First-principles data

Compound	Space group	Functional	Result
Hf2Cu2Sn	Cmmm	r²SCAN	C44 65.1 GPa; C55 55.3 GPa; C66 74.8 GPa
W3RhB3	Cmcm	r²SCAN	C44 205 GPa; C55 230 GPa; C66 231 GPa
BaSrMgAsP	Cmc2₁	r²SCAN+rVV10	C11 95.6 GPa; C12 31.3 GPa; C13 24.2 GPa; C22 79.0 GPa; C23 30.6 GPa; C33 53.6 GPa
NaMgBO₃	C2/c	r²SCAN	C44 3.3 GPa; C55 41.2 GPa; C66 102 GPa; C15 -30.8 GPa; C25 -4.4 GPa; C35 -31.6 GPa
Nb₅O₉	P-1	r²SCAN	C44 73.1 GPa; C55 91.3 GPa; C66 103 GPa; C14 15.8 GPa; C15 7.5 GPa; C16 -6.5 GPa
AgTe₂Se₄	P-1	r²SCAN+rVV10	C11 66.5 GPa; C12 28.2 GPa; C13 37.8 GPa; C22 49.3 GPa; C23 30.5 GPa; C33 66.9 GPa
Hf₄SiC₂P	P-6m2	r²SCAN	C11 320 GPa; C12 84.5 GPa; C13 115 GPa; C33 346 GPa; C44 146 GPa
BaAg₃Au₂	P6/mmm	r²SCAN	C11 92.2 GPa; C12 56.6 GPa; C13 63.5 GPa; C33 119 GPa; C44 20.5 GPa